With Stillinger-Weber (force field), we obtain for ZnCd₃Te₃Se [No. 160] a cell volume per atom of 31 Å^3/atom.

Calculations on SnPbGe₂Se₄ [No. 6] with DFT-LDA yield a cell volume per atom of 24 Å^3/atom.